First-principles data

* (010)-oriented HfNb$_2$MoC$_4$ surface (space group C2/m), 6.3 Å film: BEEF-vdW near-Fermi-level density of states (DOS, window half-width ≈ 0.2 eV) 0.441 states/eV per atom
* SnSbTe$_3$ (space group P2$_1$/m), freestanding sheet, 2 layers: HSE06 computed band gap E$_g$ 0.00 eV
* Ti$_5$V$_3$O$_{16}$ (space group P1): MACE-MPA-0 (machine-learned potential) bulk elastic modulus 175 GPa
* MnFe$_2$Pt$_2$Ni$_5$ (space group C2/m): HISS near-Fermi-level density of states (DOS, window half-width ≈ 0.4 eV) 0.246 states/eV per atom, near-E$_F$ spin polarization -28.68 %, largest local spin magnetic moment μ$_{spin}$ 3.959 μ_B